Computed values

HSE06 hybrid DFT predicts that ordered W0.375Mo0.625 [#123] has a cell volume per atom of 15.6 A^3/atom.
GGA-PBEsol predicts that Ti3Zn6SiGe2 [C2/m] has a cell volume per atom of 14.2 A^3/atom.
DD-RSH-CAM predicts that K3Ag3Sb2 [R-3m] has a calculated electronic band gap of 1.95 eV.
PET-OMat-S (machine-learned potential) predicts that TiVC [#11] has a lowest optical phonon frequency at Γ (imaginary shown as negative) of 220.5 1/cm.